First-principles data

crystal, symmetry, system, theory, remark, result
Ni-Au-In compound Ni2AuIn4, "R-3m, no. 166", -, DFT (PBEsol), -, Debye temperature from elastic wave velocities 218.8 K
ZrSrPI, "R3m, no. 160", -, MS0, "doubtful: the average over energy may be far from the value at the Fermi level itself, and can even change the other way", DOS within ~0.2 eV of EF 0.346 states/eV per atom
Pd-Ni-Cd compound Pd3Ni3Cd2, "Pmmm, no. 47", -, DFT (PBEsol), without LO-TO splitting, ω_max(Γ) 231 cm^-1
barium copper germanide (BaCuGe2), "R-3m, no. 166", -, MACE-MPA-0 (machine-learned potential), -, Hill-averaged shear modulus GH 19.86 GPa; Young's modulus (Voigt–Reuss–Hill average) 52.57 GPa; C11 84.29 GPa; C12 36.17 GPa; C13 31.39 GPa; C33 81.28 GPa
hafnium tantalum vanadium carbide (HfTa2VC3), "R3m, no. 160", -, RPA@r2SCAN, -, formation energy from the elements -0.67 eV atom⁻¹
cubic ScK3F6, "Fm-3m, no. 225", -, r2SCAN meta-GGA, -, V/N 17.9 Å^3/atom
lanthanum rhodium iron phosphide (La2Rh4FeP3), "P-4m2, no. 115", -, DFT (PBEsol), -, polycrystalline transverse sound velocity 2.937 km/s; Debye temperature from elastic wave velocities 384.4 K
iridium mercury oxide (IrHgO4), "P2/m, no. 10", -, r2SCAN meta-GGA, doubtful: it includes the strain energy of another functional's geometry, formation energy from the elements -0.36 eV atom⁻¹
C4H4O2, "P2_1, no. 4", -, DFT-LDA, doubtful: it includes the strain energy of another functional's geometry, formation energy from the elements -0.36 eV atom⁻¹
In2CS, "I-42d, no. 122", +4.5% strain applied along the [110] axis, HSE06 hybrid DFT, -, V/N 20.9 Å^3/atom
Nb-Rh-Co-Cu compound NbRhCoCu, "F-43m, no. 216", -, MACE-MPA-0 (machine-learned potential), -, lowest optical phonon frequency at Γ (imaginary shown as negative) 180.0 cm^-1
C48H20Cl4, "P-1, no. 2", -, optB86b-vdW, doubtful: it includes the strain energy of another functional's geometry, formation energy from the elements 0.01 eV atom⁻¹